First-principles data

We ran PBEsol on S substituting for N (SN) in InN (4.17% S doping) and found that its theoretical gap between filled and empty levels is 0.000 eV.

When Si6SnGe5 (P31m) is calculated with PET-OMat-S (machine-learned potential), the formation energy is 0.05 eV per atom.